Simulation summary

* monoclinic cobalt monosilicide (space group C2/m, monoclinic): r²SCAN Co-3d N(EF) per eV per Co atom 0.58, Si-3p N(EF) per eV per Si atom 0.091
* Hf6ZnSn2 (space group P-62m): r²SCAN Hf-5d N(EF) per eV per Hf atom 0.92, Zn-3d N(EF) per eV per Zn atom 0.054, Sn-5s N(EF) per eV per Sn atom 0.014, Sn-5p N(EF) per eV per Sn atom 0.12
* tetragonal CuFeMnS4 (space group P4_122, tetragonal): r²SCAN Cu-3d N(EF) per eV per Cu atom 0.050, Mn-3d N(EF) per eV per Mn atom 0.044, Fe-3d N(EF) per eV per Fe atom 0.16, S-3p N(EF) per eV per S atom 0.048
* tetragonal CuGaPd2 (space group I4/mmm, tetragonal): r²SCAN Pd-4d N(EF) per eV per Pd atom 0.14, Cu-3d N(EF) per eV per Cu atom 0.11, Ga-4s N(EF) per eV per Ga atom 0.057, Ga-4p N(EF) per eV per Ga atom 0.32
* cubic Gd3OZr (space group Pm-3m, cubic): r²SCAN Gd-5d N(EF) per eV per Gd atom 0.76, Gd-4f N(EF) per eV per Gd atom 0.050, Zr-4d N(EF) per eV per Zr atom 1.36, O-2p N(EF) per eV per O atom 0.050
* monoclinic CoNi2 (space group C2/m, monoclinic): r²SCAN Co-3d N(EF) per eV per Co atom 0.94, Ni-3d N(EF) per eV per Ni atom 0.84
* tetragonal CuLa2Mg (space group P4/mmm, tetragonal): r²SCAN La-5d N(EF) per eV per La atom 1.64, La-4f N(EF) per eV per La atom 0.13, Cu-3d N(EF) per eV per Cu atom 0.23
* tetragonal Au3CuGe4La2 (space group P-4m2, tetragonal): r²SCAN La-5d N(EF) per eV per La atom 0.50, La-4f N(EF) per eV per La atom 0.090, Cu-3d N(EF) per eV per Cu atom 0.12, Au-5d N(EF) per eV per Au atom 0.11, Ge-4s N(EF) per eV per Ge atom 0.035, Ge-4p N(EF) per eV per Ge atom 0.31
* Hf3Zr3FeTe2 (space group P-62m): r²SCAN Hf-5d N(EF) per eV per Hf atom 0.65, Zr-4d N(EF) per eV per Zr atom 0.72, Fe-3d N(EF) per eV per Fe atom 0.56, Te-5s N(EF) per eV per Te atom 0.009, Te-5p N(EF) per eV per Te atom 0.038
* monoclinic BCu2S3 (space group Cc, monoclinic): r²SCAN Cu-3d N(EF) per eV per Cu atom 0.63, B-2p N(EF) per eV per B atom 0.036, S-3p N(EF) per eV per S atom 0.58
* orthorhombic Ag2Al3HfNiZr2 (space group Amm2, orthorhombic): r²SCAN Hf-5d N(EF) per eV per Hf atom 0.76, Zr-4d N(EF) per eV per Zr atom 0.82, Ni-3d N(EF) per eV per Ni atom 0.20, Ag-4d N(EF) per eV per Ag atom 0.099, Al-3p N(EF) per eV per Al atom 0.21
* Sr2Pd7 (space group R-3m): r²SCAN Sr-4d N(EF) per eV per Sr atom 0.15, Pd-4d N(EF) per eV per Pd atom 0.87